| Formula | Symmetry | Method | E_f [eV atom⁻¹] |
|---|---|---|---|
| CaBN | Cmcm | r2SCAN meta-GGA | -1.0 |